Task: estimate the PBE+D3 result for η2-AlCu (C2/m before relaxation) (remark: doubtful: it includes the strain energy of another functional's geometry).
Answer: energy relative to the P-1 phase 1.22 meV per atom

Q: What does PBEsol give for Ca2TiTaO6 (P4/mmm)?
A: The enthalpy of formation is -3.08 eV/atom.